DFT results

Within PBEsol, K2Li2HfTe4 (space group C2/m) (remark: doubtful) is found to have a directionally averaged hole effective mass (harmonic mean) of 0.306 m_0.
C6H5FN2 (space group P-1) (at 3 GPa) was studied in r2SCAN+D4 (remark: doubtful), where its directionally averaged hole effective mass (harmonic mean) equals 4.142 m_0.